DFT results

| compound | space group | theory | result |
|---|---|---|---|
| Ca2 Ge1 N4 Si1 | Cm | r²SCANh | mean atomic volume 13.1 Å³/atom |
| Ti5Se3S7 | Cm | DFT-HSE06 | computed band gap 0.26 eV |